Simulation summary

Ag2CuIn2 (C2/m), +1.5% biaxial strain in the (010) plane
functional: WC
N(E) within ~0.2 eV of E_F: 0.309 states/eV per atom

Ti4RuCo4Ni (P4/mmm), +1.5% biaxial strain in the (001) plane
functional: r2SCAN
N(E) within ~0.2 eV of E_F: 0.873 states/eV per atom
elastic strain energy: 6.485 meV atom⁻¹
⟨σ_∥⟩ (tension positive): 6.012 GPa

W5V2 (I4/mmm, #139)
functional: optB88-vdW
N(E) within ~0.2 eV of E_F: 0.517 states/eV per atom

Tl4SSe (C2/m, #12), biaxially strained by -2.4% in the (010) plane
functional: r2SCAN+rVV10
N(E) within ~0.2 eV of E_F: 0.069 states/eV per atom

Co3PtGe4 (C2/m)
functional: PBEsol
N(E) within ~0.2 eV of E_F: 0.500 states/eV per atom
Voigt–Reuss–Hill shear modulus: 75.29 GPa
E_VRH: 196.2 GPa
VRH Poisson's ratio: 0.303
v_L (polycrystal): 5.144 km/s
polycrystalline shear wave velocity: 2.737 km/s

Li2AgSb (Amm2)
functional: PBEsol
N(E) within ~0.2 eV of E_F: 0.350 states/eV per atom
⟨v_F⟩: 3.700 10⁵ m/s

Cr3Ni (Pm-3n, #223)
functional: PBEsol+SOC
N(E) within ~0.2 eV of E_F: 1.443 states/eV per atom

NbMoSe4 (Pm, #6)
functional: LDA
N(E) within ~0.2 eV of E_F: 0.584 states/eV per atom

CaAg2Si2 (I4/mmm, #139), biaxially strained by +1.2% in the (100) plane
functional: vdW-DF-C09
N(E) within ~0.2 eV of E_F: 0.282 states/eV per atom
elastic strain energy: 2.887 meV atom⁻¹
⟨σ_∥⟩ (tension positive): 1.920 GPa

TiC (P-6m2, #187), lattice fixed to that of WC
functional: HSE06
N(E) within ~0.2 eV of E_F: 0.125 states/eV per atom

Zr3ReAl3Si2 (P-62m), +2% uniaxial strain along [0001]
functional: LDA
N(E) within ~0.2 eV of E_F: 0.570 states/eV per atom

TiCuAl (Imma, #74)
functional: OFR2
N(E) within ~0.2 eV of E_F: 0.574 states/eV per atom
spin polarization near the Fermi level: 1.32 %
largest atomic spin magnetic moment: 0.858 μB

HfNbW2Si2 (Amm2, #38)
functional: HSE06
N(E) within ~0.2 eV of E_F: 0.334 states/eV per atom

Cr3GaN (Cmcm)
functional: r2SCAN
remark: doubtful
N(E) within ~0.2 eV of E_F: 0.358 states/eV per atom
spin polarization near the Fermi level: 2.42 %
largest atomic spin magnetic moment: 2.529 μB

AgCo4 (I4/m, #87)
functional: r2SCAN
N(E) within ~0.2 eV of E_F: 0.784 states/eV per atom
spin polarization near the Fermi level: -68.74 %
largest atomic spin magnetic moment: 1.888 μB

ScSbS (P4/nmm, #129), +3% [001] uniaxial strain
functional: TPSS
N(E) within ~0.2 eV of E_F: 0.121 states/eV per atom

AuZn5 (Cmmm, #65)
functional: PBEsol
N(E) within ~0.2 eV of E_F: 0.269 states/eV per atom

Sr2Cu3O5 (Cmmm), +1.6% uniaxial strain along [100]
functional: PBEsol
N(E) within ~0.2 eV of E_F: 0.320 states/eV per atom
elastic strain energy: 1.845 meV atom⁻¹
uniaxial stress (tension positive): 2.914 GPa

Ni2Au2In5Bi (P3m1, #156)
functional: HSE06
remark: doubtful: it relaxed to a cell whose proportions differ from the given one's by over 8%
N(E) within ~0.2 eV of E_F: 0.356 states/eV per atom

VCo2Ge (Fm-3m)
functional: WC
N(E) within ~0.2 eV of E_F: 1.158 states/eV per atom
⟨v_F⟩: 1.640 10⁵ m/s
spin polarization near the Fermi level: 27.54 %
largest atomic spin magnetic moment: 1.002 μB

Sc2CoGa (P4/mmm, #123)
functional: HISS
N(E) within ~0.2 eV of E_F: 0.298 states/eV per atom
spin polarization near the Fermi level: -1.16 %
largest atomic spin magnetic moment: 1.736 μB

β′-TaRu, uniaxial [001] strain of +1.5%, laterally clamped
functional: WC
N(E) within ~0.2 eV of E_F: 1.024 states/eV per atom
⟨v_F⟩: 4.816 10⁵ m/s

Pb3Hg2S4Te (R3m, #160), P = 6 GPa
functional: SCAN
N(E) within ~0.2 eV of E_F: 0.095 states/eV per atom

SrNiRuGe2 (I-4m2), +0.8% biaxial strain in the (100) plane
functional: r2SCAN-L
N(E) within ~0.2 eV of E_F: 0.357 states/eV per atom
elastic strain energy: 0.875 meV atom⁻¹
⟨σ_∥⟩ (tension positive): 1.116 GPa

tetragonal Nb4N3, +0.75% [110] uniaxial strain
functional: optPBE-vdW
N(E) within ~0.2 eV of E_F: 0.405 states/eV per atom

CsCl-type RhIn (Pm-3m)
functional: OFR2
N(E) within ~0.2 eV of E_F: 0.606 states/eV per atom
⟨v_F⟩: 3.789 10⁵ m/s

NaUO4 (R-3m), +3.6% biaxial strain in the (0001) plane, other dimensions held
functional: HSE12s
N(E) within ~0.2 eV of E_F: 0.188 states/eV per atom
elastic strain energy: 32.09 meV atom⁻¹
⟨σ_∥⟩ (tension positive): 9.808 GPa

Sr4O3 (R-3m, #166), P = 4 GPa
functional: rev-vdW-DF2
N(E) within ~0.2 eV of E_F: 0.334 states/eV per atom

ZrTiSSe3 (Pm, #6)
functional: TM
N(E) within ~0.2 eV of E_F: 0.090 states/eV per atom

Hf2In2C (R-3m, #166), biaxially strained by -1.5% in the (0001) plane
functional: r2SCAN+SOC
N(E) within ~0.2 eV of E_F: 0.371 states/eV per atom

Ti2WAl (P4/mmm, #123)
functional: LDA
N(E) within ~0.2 eV of E_F: 0.587 states/eV per atom
⟨v_F⟩: 3.971 10⁵ m/s
Voigt–Reuss–Hill shear modulus: 80.12 GPa
E_VRH: 206.7 GPa
elastic constant C11: 265.5 GPa
elastic constant C12: 129.7 GPa

cubic perovskite LaCuO3, P = 4 GPa
functional: HSE12s
N(E) within ~0.2 eV of E_F: 0.170 states/eV per atom